DFT results

SiO2 in C2221, (110) surface, 12.9 Å film by HSE06@PBE → VBM depth below vacuum 8.12 eV [experiment: SiO2 (amorphous): ionisation energy = 9.4 eV]
MgAg2 in Fd-3m by EAM (force field) → cell volume per atom 19.5 Å3/atom
rhombohedral cesium trichlorogermanate in R3m, (11-20) surface plane, 11.6 Å thin film by DFT (PBEsol) (remark: doubtful: it includes the strain energy of another functional's geometry) → surface energy γ 0.09 J/m2
AsClTi in P3m1, neutral arsenic-site vacancy, biaxially strained by +1% in the (0001) plane, supercell of 27 atoms, pure-element chemical potentials by PBE+D3(BJ) → defect formation energy 2.06 eV
zinc-blende InP in F-43m, (110) surface, 22.9 Å film by DFT (PBE) → conduction band minimum below the vacuum level 4.21 eV [experiment: electron affinity = 4.38 eV (single crystal, (110) face, photoelectric threshold minus gap)]
C5Mo3NNb3 in P31m by SevenNet-l3i5 (machine-learned potential) → bulk modulus 218 GPa
GaO6Sr2V in Fm-3m, neutral vanadium-site vacancy, simulation box of 40 atoms by DFT (PBE) → mean outward relaxation of the nearest neighbours around the defect 0.137 Å, displacement d_max of the most displaced host atom 0.137 Å
GaN5Sc4 in R-3m by DFT (PBEsol) → lattice parameter a 3.143 Å, c lattice constant 37.99 Å
fluorite-type cobalt disilicide, (110) surface plane, 7.5 Å thin film by DFT (PBEsol) → surface energy γ 2.00 J/m2
AlCoCu in F-43m, (110) surface plane, 9.7 Å thin film by DFT (PBEsol) → DOS near EF (about ±0.2 eV) 0.816 states/eV per atom, spin polarization ratio near the Fermi energy -43.49 %, maximum atom-resolved spin moment 0.946 μB
Al3GaMgO12Zn5 in Cm by DFT (PBE) → ρ 4.754 g/cc, average nearest-neighbor distance 1.946 Å, lattice parameter a 27.99 Å, length of lattice vector b 3.170 Å, c lattice constant 5.477 Å, cell angle beta (conventional cell) 93.78 °
FeMnNiPt in P4mm, neutral nickel-site vacancy, 32-atom simulation cell, with respect to the elemental phases by DFT (PBEsol) → defect formation energy 1.86 eV